- a-InGaZnO$_4$ (low density, 5.53 g/cc), Ga atom (bonded to 4 O; 2.39 Å from the defect) at interstitial H (charge -1; as a hydroxyl; nearest metals Ga at 2.4 Å, In at 2.6 Å, In at 2.8 Å, Ga at 2.8 Å and In at 2.8 Å): LAK on r2SCAN geometries (remark: such values missed their lab check; a learned potential made the glass; the structure isn't a minimum in HSE06; metals trap two of the electrons, and in HSE06 such forms are almost never as stable as charge +1; includes a lasting rearrangement of the glass) C_Q(⁷¹Ga) 8.1 MHz